Simulation summary

- Rh (fcc) sigma-9 (221)[1-10] symmetric tilt boundary containing Ge, Rh substitutional site, 2.4 Å off the boundary plane, 1 solute/0.87 nm²: DFT (r2SCAN) (remark: this method missed its lab check) segregation energy from a substitutional site in bulk Rh (negative if bound) -0.10 eV